Simulation summary

Calculations on a surface Hf atom (bonded to 6 O, and to F of the adsorbate; 3.3 Å below the adsorbate-free surface's top heavy atom) beside intact adsorbed CH3F on amorphous HfO2 with 6.7 OH per nm² (coverage 0.84 per nm²) with HSE06 ΔSCF on r2SCAN+rVV10 geometries (remark: its lab check passed, but had no case like this; one small patch, and a learned potential made the glass; its calibration, in a metal, may not carry over; less sure for a transition metal in a compound) yield a Hf 4f7/2 core-level binding energy (CLBE, from the surface's pre-adsorption vacuum level, aligned to one measured peak) of 20.84 eV.